Calculated properties

With r2SCAN, we obtain for interstitial H near the interface of SiO2 on relaxed Si0.25Ge0.75(001) (1.5 Å from interface 2 in a-SiO₂, bonded to 1 O for q = +1 and to 1 Si for q = -1) (remark: one site in one model; shallow levels aren't counted; the H stays a proton, with its electrons on the stack's own atoms; its depth differs with its charge) a lowest-energy charge state with the Fermi level at the Si₀.₂₅Ge₀.₇₅ valence band edge of 1 e and a stable charge state for the Fermi level at the Si₀.₂₅Ge₀.₇₅ conduction band minimum of -1 e.